Calculated properties

With GW (G0W0 from r²SCAN), we obtain for double perovskite Ba2LuNbO6 (start: r²SCAN) a calculated bandgap energy of 4.87 eV.